Simulation summary

Task: estimate the DFT (PBEsol) result for MgCd2ZnSe4 [Cm].
Answer: theoretical density 4.984 g/cm^3, average nearest-neighbor distance ⟨d_NN⟩ 2.527 Å, a-axis lattice constant 15.55 Å, b-axis lattice constant 4.195 Å, unit cell dimension c 7.286 Å and angle between the a and c axes of the conventional cell 117.9 deg

When Al (Fm-3m) is measured, the density is 2.699 g/cm³ (298 K, hard drawn).
Q: What does DFT (PBE) give for Al [I4/mmm]?
A: The theoretical density is 2.628 g/cm^3, the average nearest-neighbor distance ⟨d_NN⟩ is 2.795 Å, the a-axis lattice constant is 3.492 Å, the unit cell dimension c is 2.795 Å and the shortest interatomic distance involving Al is 2.795 Å.